{"formula": "hexagonal B2Nb4SeSn", "sg": "P-6m2", "xc": "MS-PBEl", "density of states N(E) averaged over approximately EF ± 0.2 eV [states/eV per atom]": 0.365}
{"formula": "cubic Au3Ir", "sg": "Pm-3m", "xc": "MS2", "density of states N(E) averaged over approximately EF ± 0.2 eV [states/eV per atom]": 0.750, "Fermi-surface average of vF [10⁵ m/s]": 3.725}
{"formula": "Ti2W2Co2NiPt", "sg": "Cmmm", "xc": "HSE06", "density of states N(E) averaged over approximately EF ± 0.2 eV [states/eV per atom]": 0.597}
{"formula": "monoclinic GeNi5", "sg": "C2/m", "case": "+2% equibiaxial strain in (100), other strain components zero", "xc": "r2SCAN", "density of states N(E) averaged over approximately EF ± 0.2 eV [states/eV per atom]": 0.978, "spin polarization around the Fermi energy [%]": -56.63, "largest local spin magnetic moment μ_spin [μ_B]": 0.480, "strain energy [meV atom⁻¹]": 12.45, "average in-plane stress (tensile positive) [GPa]": 8.636}
{"formula": "RuPd2NiSi4", "sg": "Pm", "case": "+0.5% uniaxial strain along [010]", "xc": "r²SCAN-L", "density of states N(E) averaged over approximately EF ± 0.2 eV [states/eV per atom]": 0.243}
{"formula": "tetragonal VW3Zr2", "sg": "P4/mmm", "xc": "HSE06", "density of states N(E) averaged over approximately EF ± 0.2 eV [states/eV per atom]": 1.089}
{"formula": "rhombohedral C3Ge3Si4", "sg": "R3m", "case": "+3% [11-20] uniaxial strain", "xc": "GFN1-xTB (tight binding)", "density of states N(E) averaged over approximately EF ± 0.2 eV [states/eV per atom]": 0.081}
{"formula": "cubic Fe3Rh", "sg": "Fm-3m", "xc": "PBEsol", "density of states N(E) averaged over approximately EF ± 0.2 eV [states/eV per atom]": 0.646, "Fermi-surface average of vF [10⁵ m/s]": 2.772, "spin polarization around the Fermi energy [%]": -4.32, "Voigt–Reuss–Hill shear modulus [GPa]": 90.88, "Hill-averaged Young's modulus [GPa]": 237.4, "c11 [GPa]": 294.6}
{"formula": "monoclinic Al2As2Ga2InSb3", "sg": "Cm", "xc": "PBEsol", "density of states N(E) averaged over approximately EF ± 0.2 eV [states/eV per atom]": 0.012}
{"formula": "rhombohedral C2N3V3W2", "sg": "R3m", "xc": "N12", "density of states N(E) averaged over approximately EF ± 0.2 eV [states/eV per atom]": 0.657}
{"formula": "monoclinic Hf2S5SeV", "sg": "Cm", "case": "at 2 GPa", "xc": "r²SCAN-L", "density of states N(E) averaged over approximately EF ± 0.2 eV [states/eV per atom]": 0.410, "spin polarization around the Fermi energy [%]": 92.38, "largest local spin magnetic moment μ_spin [μ_B]": 1.222}
{"formula": "cubic Ag7Ge", "sg": "Fm-3m", "case": "+1% biaxial strain parallel to (001)", "xc": "PBEsol", "density of states N(E) averaged over approximately EF ± 0.2 eV [states/eV per atom]": 0.277, "strain energy [meV atom⁻¹]": 0.613, "average in-plane stress (tensile positive) [GPa]": 0.738}
{"formula": "cubic CdCuGaPt", "sg": "F-43m", "xc": "mBEEF", "density of states N(E) averaged over approximately EF ± 0.2 eV [states/eV per atom]": 0.282, "Fermi-surface average of vF [10⁵ m/s]": 11.49}
{"formula": "Ni6AgAu", "sg": "P4/mmm", "case": "spins ferromagnetic", "xc": "MN15-L", "density of states N(E) averaged over approximately EF ± 0.2 eV [states/eV per atom]": 1.261, "spin polarization around the Fermi energy [%]": -79.08, "largest local spin magnetic moment μ_spin [μ_B]": 0.827}
{"formula": "Fe3Al", "sg": "Fm-3m", "case": "-2% biaxial strain in the (111) plane", "xc": "r2SCAN", "density of states N(E) averaged over approximately EF ± 0.2 eV [states/eV per atom]": 0.887, "Fermi-surface average of vF [10⁵ m/s]": 3.099, "spin polarization around the Fermi energy [%]": -61.64, "largest local spin magnetic moment μ_spin [μ_B]": 2.611, "experimental value": "unstrained Fe3Al (D03, Fm-3m): ordered moment 1.46 μB (for Fe, 298 K, A site, neutron diffraction)"}
{"formula": "orthorhombic Hg2PbSe2Te", "sg": "Immm", "xc": "PBEsol", "density of states N(E) averaged over approximately EF ± 0.2 eV [states/eV per atom]": 0.331}